{"compound": "tetragonal Bi2O2Se (101)/monoclinic PbTi3O7 (001) stack", "method": "r²SCAN+rVV10 with HSE06 band edges", "valence band offset Ev(film) − Ev(substrate) [eV]": 0.497, "conduction band offset Ec(film) − Ec(substrate) [eV]": -1.84}
{"compound": "Pm-3m KMnF3(111) on 4H SiC(10-10)", "method": "r²SCAN+rVV10 with HSE06 band edges", "valence band offset Ev(film) − Ev(substrate) [eV]": -0.482, "conduction band offset Ec(film) − Ec(substrate) [eV]": 1.45}
{"compound": "cubic RbCl (100)/monoclinic ZrO2 (11-1) stack", "method": "r²SCAN+rVV10 with HSE06 band edges", "valence band offset Ev(film) − Ev(substrate) [eV]": -0.207, "conduction band offset Ec(film) − Ec(substrate) [eV]": 0.884}
{"compound": "cubic ZnSe (110)/orthorhombic Sr2Ta2O7 (010) stack", "method": "r²SCAN+rVV10 with HSE06 band edges", "valence band offset Ev(film) − Ev(substrate) [eV]": 2.68, "conduction band offset Ec(film) − Ec(substrate) [eV]": 0.660}
{"compound": "Fm-3m BaSe(100) on P-421m BaS3(001)", "method": "r²SCAN+rVV10 with HSE06 band edges", "valence band offset Ev(film) − Ev(substrate) [eV]": 1.35, "conduction band offset Ec(film) − Ec(substrate) [eV]": 1.57}
{"compound": "pyroxene-type BiGaO3 (010)/monoclinic ScAl3N4 (010) [wurtzite (11-20)] stack", "method": "r²SCAN+rVV10 with HSE06 band edges", "valence band offset Ev(film) − Ev(substrate) [eV]": -0.826, "conduction band offset Ec(film) − Ec(substrate) [eV]": -2.93}
{"compound": "cubic PbF2 (110)/monoclinic SrBi2O4 (100) stack", "method": "r²SCAN+rVV10 with HSE06 band edges", "valence band offset Ev(film) − Ev(substrate) [eV]": -1.25, "conduction band offset Ec(film) − Ec(substrate) [eV]": 0.649}
{"compound": "monoclinic Al2O3 (100)/orthorhombic SrSnO3 (010) stack", "method": "r²SCAN+rVV10 with HSE06 band edges", "valence band offset Ev(film) − Ev(substrate) [eV]": -0.172, "conduction band offset Ec(film) − Ec(substrate) [eV]": 2.89}